First-principles data

NbMoRuCo in #47, -1% isotropic strain within the (100) plane | r²SCAN | density of states N(E) averaged over approximately EF ± 0.2 eV 1.031 states/eV per atom | avg. Fermi velocity vF 4.697 10⁵ m/s
PZT 50/50 in #107 | GGA-PBE | theoretical band gap 2.31 eV